Crystal; Case; Functional; Result
Al(N(CH3)2)2(dmap) adsorbed on Al/Cu-terminated η2-CuAl(001) (axes b < c < a); dmap: 1-dimethylamino-2-propoxide; rev-vdW-DF2; "C-O bond length within the adsorbate 1.45 Å; longest C-N bond length within the adsorbate 1.50 Å; Al-N bond length within the adsorbate 1.94 Å"
Al/Ru-terminated RuAl(110) with adsorbed CH₂C(O)CHCC; -; rev-vdW-DF2; C-O bond length within the adsorbate 1.37 Å